1. BaAg2SiO3Se [Cmm2], -1% biaxial strain in the (100) plane: revPBE0 calculated smallest direct gap 2.535 eV
2. C28H24N2O4S4 [P-1]: r2SCAN+rVV10 calculated smallest direct gap 1.427 eV
3. ordered MgHf0.5Zr0.5N2 [P2/m]: HSE06 calculated smallest direct gap 2.123 eV, hole mass (harmonic mean over directions) 0.464 m_e
4. RbK2Cu3P2 [R-3m], [11-20] axis strained uniaxially by +2.25%: PBEsol calculated smallest direct gap 1.227 eV
5. ordered In0.2Ga0.8Sb [Cm]: revPBE0 calculated smallest direct gap 1.050 eV
6. C18H10S4 [P-1], at 8 GPa: HSE06+D3 (remark: doubtful: the cell isn't fully relaxed) calculated smallest direct gap 1.230 eV
7. ZnPo [F-43m]: HSE06 calculated smallest direct gap 0.413 eV, shear modulus (Hill average) 19.28 GPa, Young's modulus (Hill average) 49.93 GPa, elastic constant C11 57.43 GPa, elastic constant C12 32.11 GPa, elastic constant C44 25.56 GPa
8. cinnabar-type HgO, [11-20] axis strained uniaxially by -1%: HSE06+D3 calculated smallest direct gap 2.797 eV, energy relative to the unstrained cell 0.157 meV/atom, uniaxial stress, positive in tension -0.338 GPa